Calculations on Al (Fm3̄m) (tensile axis [100], superimposed isotropic tension held at 2 GPa, remaining stresses relaxed, with the hydrostatically expanded crystal as the stress and strain reference) with r2SCAN meta-GGA (remark: past the first instability in r2SCAN) yield a true tensile stress σ at ε = 20% of 11.6 GPa, a true tensile stress σ at ε = 22.5% of 12.4 GPa, a true tensile stress σ at ε = 25% of 12.9 GPa, a true tensile stress σ at ε = 27.5% of 13.2 GPa, a true tensile stress σ at ε = 30% of 13.3 GPa and a true tensile stress σ at ε = 32.5% of 13.2 GPa.
Calculations on molybdenum silicide (MoSi₂) (I4/mmm) (C11b-type, [110] tensile loading, transverse and shear stresses relaxed) with r2SCAN meta-GGA (remark: past the first instability in r2SCAN) yield a true tensile stress σ at ε = 27.5% of 38.8 GPa.
With RPBE, we obtain for C (Fd3̄m) (stretched along [100] with all other stress components relaxed to a constant 4 GPa hydrostatic pressure, stress and strain in excess of their hydrostatic values) a true tensile stress σ at ε = 15% of 129.7 GPa, a true tensile stress σ at ε = 17.5% of 145.5 GPa, a true tensile stress σ at ε = 20% of 159.1 GPa, a true tensile stress σ at ε = 22.5% of 171.0 GPa, a true tensile stress σ at ε = 25% of 181.1 GPa and a true tensile stress σ at ε = 27.5% of 189.4 GPa.
Calculations on GaAs (F-43m) (in tension along [100], other stresses relaxed) with DFT (PBEsol) yield a true tensile stress σ at ε = 1% of 0.79 GPa, a true tensile stress σ at ε = 2.5% of 2.04 GPa, a true tensile stress σ at ε = 5% of 4.18 GPa, a true tensile stress σ at ε = 7.5% of 6.37 GPa, a true tensile stress σ at ε = 10% of 8.56 GPa and a true tensile stress σ at ε = 12.5% of 10.6 GPa.
Calculations on SiC (P6₃mc) (4H structure, tensile strain applied along [101̄0], other strain components free to relax) with r2SCAN meta-GGA yield a true tensile stress σ at ε = 1% of 4.93 GPa, a true tensile stress σ at ε = 2.5% of 12.1 GPa, a true tensile stress σ at ε = 5% of 23.2 GPa, a true tensile stress σ at ε = 7.5% of 33.0 GPa, a true tensile stress σ at ε = 10% of 41.3 GPa and a true tensile stress σ at ε = 12.5% of 47.8 GPa.
With RPBE, we obtain for Ge (Fd-3m) (in tension along [211], other stresses relaxed) a true tensile stress σ at ε = 1% of 1.05 GPa, a true tensile stress σ at ε = 2.5% of 2.55 GPa, a true tensile stress σ at ε = 5% of 4.82 GPa, a true tensile stress σ at ε = 7.5% of 6.69 GPa, a true tensile stress σ at ε = 10% of 8.27 GPa and a true tensile stress σ at ε = 12.5% of 9.55 GPa.
With RPBE, we obtain for an ordered alloy with In on 1 of 16 Si sites in Si (Fd-3m) (neutral Si15In cell of symmetry F-43m, in tension along [111], other stresses relaxed) a true tensile stress σ at ε = 1% of 1.09 GPa, a true tensile stress σ at ε = 2.5% of 2.83 GPa, a true tensile stress σ at ε = 5% of 5.95 GPa, a true tensile stress σ at ε = 7.5% of 8.98 GPa, a true tensile stress σ at ε = 10% of 11.7 GPa and a true tensile stress σ at ε = 12.5% of 13.8 GPa.
Calculations on an ordered alloy with Sn on 1 of 8 Al sites in AlN (P63mc) (wurtzite structure, neutral Al7SnN8 cell of symmetry P3m1, in tension along [0001], other stresses relaxed) with DFT (PBEsol) yield a true tensile stress σ at ε = 1% of 2.79 GPa, a true tensile stress σ at ε = 2.5% of 7.10 GPa, a true tensile stress σ at ε = 5% of 14.2 GPa, a true tensile stress σ at ε = 7.5% of 21.0 GPa, a true tensile stress σ at ε = 10% of 26.6 GPa and a true tensile stress σ at ε = 12.5% of 29.7 GPa.
Calculations on In (I4/mmm) (body-centred tetragonal structure, in tension along [001], other stresses relaxed) with DFT (PBEsol) (remark: in r2SCAN the structure is unstable, or nearly so, even before it's strained) yield a true tensile stress σ at ε = 30% of 5.32 GPa, a true tensile stress σ at ε = 32.5% of 5.49 GPa, a true tensile stress σ at ε = 35% of 5.60 GPa, a true tensile stress σ at ε = 37.5% of 5.66 GPa, a true tensile stress σ at ε = 40% of 5.67 GPa and a true tensile stress σ at ε = 42.5% of 5.64 GPa.
Calculations on LiTaO3 (R3c) (LiNbO3-type structure, in tension along [10-11], other stresses relaxed) with DFT (PBEsol) yield a true tensile stress σ at ε = 1% of 2.18 GPa, a true tensile stress σ at ε = 2.5% of 5.35 GPa, a true tensile stress σ at ε = 5% of 9.87 GPa, a true tensile stress σ at ε = 6.2% of 11.4 GPa, a true tensile stress σ at ε = 7.5% of 12.5 GPa and a true tensile stress σ at ε = 7.9% of 12.5 GPa.
With DFT (PBEsol), we obtain for W (Im-3m) (under a constant hydrostatic pressure of 8 GPa, in tension along [100], other stresses relaxed, stress and strain counted from the hydrostatic state) a true tensile stress σ at ε = 15% of 31.4 GPa and a true tensile stress σ at ε = 17.5% of 29.8 GPa.
Calculations on Ta (Im-3m) (in tension along [210], other stresses relaxed) with DFT (PBEsol) yield a true tensile stress σ at ε = 15% of 17.2 GPa, a true tensile stress σ at ε = 17.5% of 17.8 GPa, a true tensile stress σ at ε = 18.8% of 17.7 GPa and a true tensile stress σ at ε = 20% of 16.8 GPa.
With r2SCAN meta-GGA, we obtain for Ir (Fm3̄m) (one-dimensional strain normal to (111), laterally clamped) a true tensile stress σ at ε = 1.2% of 8.50 GPa, a true tensile stress σ at ε = 3% of 19.5 GPa and a true tensile stress σ at ε = 6% of 33.9 GPa.
With DFT (PBEsol), we obtain for tantalum nitride (TaN) (P6̄m2) (WC-type, uniaxial tension along [0001], other stress components relaxed) a true tensile stress σ at ε = 1% of 7.78 GPa, a true tensile stress σ at ε = 2.5% of 18.7 GPa, a true tensile stress σ at ε = 5% of 35.4 GPa, a true tensile stress σ at ε = 7.5% of 50.3 GPa, a true tensile stress σ at ε = 10% of 63.5 GPa and a true tensile stress σ at ε = 12.5% of 75.1 GPa.
With r2SCAN meta-GGA, we obtain for an ordered alloy with Al substituting for 1 of 4 Ga atoms in gallium nitride (GaN) (P6₃mc) (wurtzite, charge-neutral Ga₃AlN₄ supercell, space group P3m1, Al occupying entire (0001) planes, uniaxial tension along [0001], other stress components relaxed) a true tensile stress σ at ε = 1% of 3.65 GPa, a true tensile stress σ at ε = 2.5% of 9.12 GPa, a true tensile stress σ at ε = 5% of 17.8 GPa, a true tensile stress σ at ε = 7.5% of 25.6 GPa, a true tensile stress σ at ε = 10% of 31.8 GPa and a true tensile stress σ at ε = 12.5% of 35.5 GPa.
With RPBE, we obtain for Mo (Im3̄m) (tensile axis [100], superimposed isotropic tension held at 2 GPa, remaining stresses relaxed, with the hydrostatically expanded crystal as the stress and strain reference) a true tensile stress σ at ε = 1% of 3.51 GPa, a true tensile stress σ at ε = 2.5% of 8.44 GPa, a true tensile stress σ at ε = 5% of 15.6 GPa, a true tensile stress σ at ε = 7.5% of 21.2 GPa, a true tensile stress σ at ε = 10% of 25.2 GPa and a true tensile stress σ at ε = 11.2% of 26.3 GPa.
With RPBE, we obtain for BAs (F-43m) (in tension along [100], other stresses relaxed) a true tensile stress σ at ε = 1% of 2.38 GPa, a true tensile stress σ at ε = 2.5% of 5.93 GPa, a true tensile stress σ at ε = 5% of 11.8 GPa, a true tensile stress σ at ε = 7.5% of 17.4 GPa, a true tensile stress σ at ε = 10% of 22.7 GPa and a true tensile stress σ at ε = 12.5% of 27.6 GPa.
With RPBE, we obtain for indium phosphide (InP) (F4̄3m) (tensile axis [111], superimposed isotropic tension held at 2 GPa, remaining stresses relaxed, with the hydrostatically expanded crystal as the stress and strain reference) a true tensile stress σ at ε = 1% of 0.89 GPa, a true tensile stress σ at ε = 2.5% of 2.12 GPa, a true tensile stress σ at ε = 5% of 4.00 GPa, a true tensile stress σ at ε = 7.5% of 5.53 GPa, a true tensile stress σ at ε = 10% of 6.58 GPa and a true tensile stress σ at ε = 11.2% of 6.86 GPa.
Calculations on InAs (F-43m) (in tension along [110], other stresses relaxed) with r2SCAN meta-GGA yield a true tensile stress σ at ε = 15% of 7.97 GPa, a true tensile stress σ at ε = 17.5% of 8.62 GPa, a true tensile stress σ at ε = 20% of 9.10 GPa, a true tensile stress σ at ε = 22.5% of 9.32 GPa, a true tensile stress σ at ε = 25% of 9.26 GPa and a true tensile stress σ at ε = 27.5% of 8.67 GPa.
Calculations on intermetallic NiAl (Pm3̄m) (one-dimensional strain normal to (100), laterally clamped) with DFT (PBEsol) yield a true tensile stress σ at ε = 1.2% of 2.61 GPa, a true tensile stress σ at ε = 3% of 6.05 GPa, a true tensile stress σ at ε = 6% of 10.8 GPa, a true tensile stress σ at ε = 9% of 14.7 GPa, a true tensile stress σ at ε = 12% of 17.9 GPa and a true tensile stress σ at ε = 15% of 20.6 GPa.
With DFT (PBEsol), we obtain for AuAl2 (Fm-3m) (fluorite-type structure, in tension along [111], other stresses relaxed) a true tensile stress σ at ε = 15% of 14.3 GPa, a true tensile stress σ at ε = 17.5% of 15.1 GPa, a true tensile stress σ at ε = 20% of 15.6 GPa, a true tensile stress σ at ε = 22.5% of 15.6 GPa, a true tensile stress σ at ε = 25% of 15.4 GPa and a true tensile stress σ at ε = 27.5% of 14.2 GPa.
With r2SCAN meta-GGA, we obtain for titanium nitride (TiN) (Fm3̄m) (stretched along [111] with all other stress components relaxed to a constant 4 GPa hydrostatic pressure, stress and strain in excess of their hydrostatic values) a true tensile stress σ at ε = 15% of 62.7 GPa.
With RPBE, we obtain for RuAl (Pm-3m) (under a constant hydrostatic pressure of 4 GPa, in tension along [111], other stresses relaxed, stress and strain counted from the hydrostatic state) (remark: past the first instability in r2SCAN) a true tensile stress σ at ε = 30% of 22.4 GPa.
With r2SCAN meta-GGA, we obtain for aluminum oxide (Al₂O₃) (R3̄c) (corundum lattice, stretched along [21̄1̄0] with full lateral and shear relaxation) a true tensile stress σ at ε = 1% of 4.26 GPa, a true tensile stress σ at ε = 2.5% of 10.5 GPa, a true tensile stress σ at ε = 5% of 20.2 GPa, a true tensile stress σ at ε = 7.5% of 28.5 GPa, a true tensile stress σ at ε = 10% of 35.2 GPa and a true tensile stress σ at ε = 12.5% of 39.6 GPa.